Computed values

We ran LDA on the point defect Si_As in AsInS [No. 11] (sublattice concentration 1/8) (remark: doubtful: it includes the strain energy of another functional's geometry) and found that its substitutional energy is 0.6 eV.

When Cd substituting for Ga in GaSn2Sb [I-42d] (1 in 8) is calculated with r2SCAN, the substitutional energy is 0.7 eV.

We ran PBEsol on the point defect Bi_Ge in a sheet of AlGe2O6Ta (sublattice concentration 1/6) and found that its substitutional energy is 2.0 eV.

We ran LDA on the point defect Ta_Hf in Hf2Ir9Zr [No. 123] (sublattice concentration 1/4) (remark: doubtful: it includes the strain energy of another functional's geometry) and found that its substitutional energy is 0.4 eV.